Computed values

## Cu [Fm-3m], Ru-Cl pair (Ru on Cu's site and Cl on Cu's site), 108-site supercell
r2SCAN meta-GGA results
remark: not checked against measurements; the interaction reaches far, so further shells and periodic images may matter; only an order of magnitude, with no vibrational entropy
equilibrium log₁₀[c_pair/(c1 c2)] in dilute solution at 100 °C (c1 and c2 for unpaired atoms, all concentrations per host atom): 2.4
equilibrium log₁₀[c_pair/(c1 c2)] in dilute solution at 400 °C (c1 and c2 for unpaired atoms, all concentrations per host atom): 2.0